Calculated properties

In<sub>5</sub>Ga<sub>2</sub>Bi<sub>2</sub> (space group Cmce)
functional: r2SCAN+rVV10
N_5s(E<sub>F</sub>) of In in states/(eV·In atom): 0.14
N_5p(E<sub>F</sub>) of In in states/(eV·In atom): 0.27
N_4s(E<sub>F</sub>) of Ga in states/(eV·Ga atom): 0.088
N_4p(E<sub>F</sub>) of Ga in states/(eV·Ga atom): 0.33
N_6s(E<sub>F</sub>) of Bi in states/(eV·Bi atom): 0.033
N_6p(E<sub>F</sub>) of Bi in states/(eV·Bi atom): 0.55

Ca<sub>3</sub>Ir<sub>3</sub>Si<sub>8</sub> (space group F-43m)
functional: r2SCAN
N_3d(E<sub>F</sub>) of Ca in states/(eV·Ca atom): 0.24
N_5d(E<sub>F</sub>) of Ir in states/(eV·Ir atom): 0.22
N_3p(E<sub>F</sub>) of Si in states/(eV·Si atom): 0.26

Cu5ZnAl (space group Cmcm)
functional: r2SCAN
N_3d(E<sub>F</sub>) of Cu in states/(eV·Cu atom): 0.088
N_3d(E<sub>F</sub>) of Zn in states/(eV·Zn atom): 0.008
N_3p(E<sub>F</sub>) of Al in states/(eV·Al atom): 0.45

Y<sub>3</sub>PdIn<sub>3</sub>Si<sub>2</sub> (space group P-62m)
functional: r2SCAN
N_4d(E<sub>F</sub>) of Y in states/(eV·Y atom): 0.62
N_4d(E<sub>F</sub>) of Pd in states/(eV·Pd atom): 0.29
N_5s(E<sub>F</sub>) of In in states/(eV·In atom): 0.079
N_5p(E<sub>F</sub>) of In in states/(eV·In atom): 0.23
N_3p(E<sub>F</sub>) of Si in states/(eV·Si atom): 0.18

Sc<sub>2</sub>PtAu (space group Amm2)
functional: r2SCAN
N_3d(E<sub>F</sub>) of Sc in states/(eV·Sc atom): 0.77
N_5d(E<sub>F</sub>) of Pt in states/(eV·Pt atom): 0.096
N_5d(E<sub>F</sub>) of Au in states/(eV·Au atom): 0.040

Ca<sub>3</sub>Ni<sub>2</sub>Cu<sub>2</sub>As<sub>4</sub> (space group P-3m1)
functional: r2SCAN
N_3d(E<sub>F</sub>) of Ca in states/(eV·Ca atom): 0.19
N_3d(E<sub>F</sub>) of Ni in states/(eV·Ni atom): 0.71
N_3d(E<sub>F</sub>) of Cu in states/(eV·Cu atom): 0.11
N_4s(E<sub>F</sub>) of As in states/(eV·As atom): 0.014
N_4p(E<sub>F</sub>) of As in states/(eV·As atom): 0.34

Ca<sub>3</sub>Ni<sub>3</sub>Ga (space group Cmcm)
functional: r2SCAN
N_3d(E<sub>F</sub>) of Ca in states/(eV·Ca atom): 0.28
N_3d(E<sub>F</sub>) of Ni in states/(eV·Ni atom): 0.46
N_4s(E<sub>F</sub>) of Ga in states/(eV·Ga atom): 0.065
N_4p(E<sub>F</sub>) of Ga in states/(eV·Ga atom): 0.50

TaNb<sub>5</sub>Ru<sub>6</sub> (space group Cmmm)
functional: r2SCAN
N_5d(E<sub>F</sub>) of Ta in states/(eV·Ta atom): 0.46
N_4d(E<sub>F</sub>) of Nb in states/(eV·Nb atom): 0.95
N_4d(E<sub>F</sub>) of Ru in states/(eV·Ru atom): 0.72

Ba<sub>2</sub>InZrSe<sub>5</sub> (space group Cmc2<sub>1</sub>)
functional: r2SCAN+rVV10
N_5d(E<sub>F</sub>) of Ba in states/(eV·Ba atom): 0.050
N_5s(E<sub>F</sub>) of In in states/(eV·In atom): 0.20
N_5p(E<sub>F</sub>) of In in states/(eV·In atom): 0.048
N_4d(E<sub>F</sub>) of Zr in states/(eV·Zr atom): 1.10
N_4p(E<sub>F</sub>) of Se in states/(eV·Se atom): 0.068

Sr (space group R-3m)
functional: r2SCAN
N_4d(E<sub>F</sub>) of Sr in states/(eV·Sr atom): 0.79

Ta2NiPt (space group P4mm)
functional: r2SCAN
N_5d(E<sub>F</sub>) of Ta in states/(eV·Ta atom): 0.42
N_3d(E<sub>F</sub>) of Ni in states/(eV·Ni atom): 0.24
N_5d(E<sub>F</sub>) of Pt in states/(eV·Pt atom): 0.17

Sr<sub>2</sub>MnPt<sub>7</sub>P<sub>3</sub> (space group I-4m2)
functional: r2SCAN
N_4d(E<sub>F</sub>) of Sr in states/(eV·Sr atom): 0.15
N_3d(E<sub>F</sub>) of Mn in states/(eV·Mn atom): 0.10
N_5d(E<sub>F</sub>) of Pt in states/(eV·Pt atom): 0.34
N_3p(E<sub>F</sub>) of P in states/(eV·P atom): 0.34

NbMnGaC (space group P-3m1)
functional: r2SCAN
N_4d(E<sub>F</sub>) of Nb in states/(eV·Nb atom): 0.66
N_3d(E<sub>F</sub>) of Mn in states/(eV·Mn atom): 0.69
N_4s(E<sub>F</sub>) of Ga in states/(eV·Ga atom): 0.009
N_4p(E<sub>F</sub>) of Ga in states/(eV·Ga atom): 0.13
N_2p(E<sub>F</sub>) of C in states/(eV·C atom): 0.058

Sc<sub>2</sub>CuSe (space group Cmcm)
functional: r2SCAN
N_3d(E<sub>F</sub>) of Sc in states/(eV·Sc atom): 0.79
N_3d(E<sub>F</sub>) of Cu in states/(eV·Cu atom): 0.085
N_4p(E<sub>F</sub>) of Se in states/(eV·Se atom): 0.059

YGeSe (space group P4/nmm)
functional: r2SCAN
N_4d(E<sub>F</sub>) of Y in states/(eV·Y atom): 0.33
N_4s(E<sub>F</sub>) of Ge in states/(eV·Ge atom): 0.033
N_4p(E<sub>F</sub>) of Ge in states/(eV·Ge atom): 0.43
N_4p(E<sub>F</sub>) of Se in states/(eV·Se atom): 0.066

BaIrP (space group Cmce)
functional: r2SCAN
N_5d(E<sub>F</sub>) of Ba in states/(eV·Ba atom): 0.31
N_5d(E<sub>F</sub>) of Ir in states/(eV·Ir atom): 0.37
N_3p(E<sub>F</sub>) of P in states/(eV·P atom): 0.26

gamma-TiH (space group P42/mmc)
functional: r2SCAN
N_3d(E<sub>F</sub>) of Ti in states/(eV·Ti atom): 0.82
N_1s(E<sub>F</sub>) of H in states/(eV·H atom): 0.004

MgHf2Au6 (space group C2/m)
functional: r2SCAN
N_5d(E<sub>F</sub>) of Hf in states/(eV·Hf atom): 0.72
N_5d(E<sub>F</sub>) of Au in states/(eV·Au atom): 0.051

Pd4As (space group P-421c)
functional: r2SCAN
N_4d(E<sub>F</sub>) of Pd in states/(eV·Pd atom): 0.40
N_4s(E<sub>F</sub>) of As in states/(eV·As atom): 0.078
N_4p(E<sub>F</sub>) of As in states/(eV·As atom): 0.51

NpOsPN (space group P4/nmm)
functional: r2SCAN
N_6d(E<sub>F</sub>) of Np in states/(eV·Np atom): 0.13
N_5f(E<sub>F</sub>) of Np in states/(eV·Np atom): 1.21
N_5d(E<sub>F</sub>) of Os in states/(eV·Os atom): 0.51
N_3p(E<sub>F</sub>) of P in states/(eV·P atom): 0.15
N_2p(E<sub>F</sub>) of N in states/(eV·N atom): 0.079

CaMgPt<sub>2</sub>Al (space group I-4m2)
functional: r2SCAN
N_3d(E<sub>F</sub>) of Ca in states/(eV·Ca atom): 0.27
N_5d(E<sub>F</sub>) of Pt in states/(eV·Pt atom): 0.19
N_3p(E<sub>F</sub>) of Al in states/(eV·Al atom): 0.54

TaGa<sub>2</sub>Al (space group I-4m2)
functional: r2SCAN
N_5d(E<sub>F</sub>) of Ta in states/(eV·Ta atom): 0.44
N_4s(E<sub>F</sub>) of Ga in states/(eV·Ga atom): 0.001
N_4p(E<sub>F</sub>) of Ga in states/(eV·Ga atom): 0.030
N_3p(E<sub>F</sub>) of Al in states/(eV·Al atom): 0.028

CaNiAl6 (space group P4/mmm)
functional: r2SCAN
N_3d(E<sub>F</sub>) of Ca in states/(eV·Ca atom): 0.30
N_3d(E<sub>F</sub>) of Ni in states/(eV·Ni atom): 0.18
N_3p(E<sub>F</sub>) of Al in states/(eV·Al atom): 0.29

Ca<sub>4</sub>Al<sub>5</sub>Ge<sub>6</sub> (space group Cmc2<sub>1</sub>)
functional: r2SCAN
N_3d(E<sub>F</sub>) of Ca in states/(eV·Ca atom): 0.14
N_3p(E<sub>F</sub>) of Al in states/(eV·Al atom): 0.14
N_4s(E<sub>F</sub>) of Ge in states/(eV·Ge atom): 0.047
N_4p(E<sub>F</sub>) of Ge in states/(eV·Ge atom): 0.11